With DFT (PBE), we obtain for GaAl7 (space group #65) (-3% uniaxial strain along [010]) a density of states within about 0.2 eV of the Fermi level of 0.410 states/eV per atom.
With DFT (r2SCAN), we obtain for Ga7YP8 (space group #156) a formation energy of -0.55 eV per atom.
Calculations on TiCo6Ge6 (space group #191) (-1.5% biaxial strain in the (0001) plane) with DFT-LDA yield a density of states within about 0.4 eV of the Fermi level of 0.790 states/eV per atom.
Calculations on PdPtNi6 (space group #123) with PET-OMat-S (machine-learned potential) (remark: without LO-TO splitting) yield a highest zone-center phonon of 260 cm⁻¹.
Calculations on VWN2Se2 (space group #123) (+1.5% biaxial strain in the (001) plane) with DFT (PBE) yield a largest spin moment on one atom of 1.042 μB.
With SCAN, we obtain for TaNiGa2 (space group #139) a theoretical band gap of 0.00 eV.
With PET-OMat-S (machine-learned potential), we obtain for Hf4Ti2SiGeO16 (space group #115) a shear modulus (Hill average) of 71.50 GPa, a Young's modulus (Hill average) of 192.0 GPa, an elastic constant C11 of 352.1 GPa, an elastic constant C12 of 93.05 GPa, an elastic constant C13 of 136.7 GPa and an elastic constant C33 of 404.8 GPa.
Calculations on CuCdGaO3 (space group #156) (at 8 GPa) with DFT (PBEsol) yield a volume of 10.5 Å³ per atom.